r²SCAN, from the Fermi surface gives Sb1 Se4 Te1 (No. 10) a mean plasma frequency of 2.79 eV.

r²SCAN, from the Fermi surface predicts that N6 Ta1 Ti5 (No. 12) has a mean plasma frequency of 7.57 eV.

r²SCAN+rVV10, from the Fermi surface predicts that B6 Nb2 V1 (No. 191) has a mean plasma frequency of 6.67 eV.

r²SCAN+rVV10, from the Fermi surface predicts that NdMo6Te8 (R-3) has a mean plasma frequency of 1.28 eV.

r²SCAN, from the Fermi surface gives Be3 Ta1 (No. 166) a mean plasma frequency of 3.57 eV.

r²SCAN, from the Fermi surface gives C5 Y3 (No. 123) a mean plasma frequency of 2.65 eV.

r²SCAN, from the Fermi surface gives Ge1 Pd1 Sc2 (No. 225) a mean plasma frequency of 4.19 eV.

r²SCAN, from the Fermi surface gives Al1 Hf4 Os5 (No. 123) a mean plasma frequency of 4.30 eV.

r²SCAN+rVV10, from the Fermi surface predicts that Bi1 In2 S4 (No. 74) has a mean plasma frequency of 3.17 eV.

r²SCAN, from the Fermi surface gives C2 Ge1 Ta3 (No. 194) a mean plasma frequency of 4.76 eV.

r²SCAN, from the Fermi surface predicts that TiSi2-type TiGe2 has a mean plasma frequency of 5.03 eV.

r²SCAN, from the Fermi surface predicts that Bi3 S2 Se2 (No. 12) has a mean plasma frequency of 3.03 eV.

r²SCAN, from the Fermi surface predicts that Hf2ZrN (Immm) has a mean plasma frequency of 3.49 eV.

r²SCAN+rVV10, from the Fermi surface predicts that In1 Mg1 Sc1 (No. 189) has a mean plasma frequency of 1.80 eV.

r²SCAN, from the Fermi surface gives Au1 Pd4 (No. 71) a mean plasma frequency of 5.45 eV.

r²SCAN, from the Fermi surface predicts that Cu2 Mg1 Pd6 (No. 136) has a mean plasma frequency of 4.48 eV.

r²SCAN, from the Fermi surface gives Rh2 W1 Zn1 (No. 123) a mean plasma frequency of 6.49 eV.

r²SCAN, from the Fermi surface gives orthorhombic PdSi a mean plasma frequency of 5.43 eV.

r²SCAN+rVV10, from the Fermi surface gives Au2 Ga2 Li1 (No. 59) a mean plasma frequency of 7.09 eV.

r²SCAN+rVV10, from the Fermi surface gives Ge1 Mn1 Y1 (No. 62) a mean plasma frequency of 1.17 eV.

r²SCAN, from the Fermi surface gives In5 Mg1 O8 (No. 216) a mean plasma frequency of 2.89 eV.

r²SCAN, from the Fermi surface gives Cu3 Sc2 (No. 139) a mean plasma frequency of 4.55 eV.

r²SCAN+rVV10, from the Fermi surface gives N1 Sr2 (No. 166) a mean plasma frequency of 2.62 eV.

r²SCAN, from the Fermi surface predicts that K2PtAs (Cmcm) has a mean plasma frequency of 2.13 eV.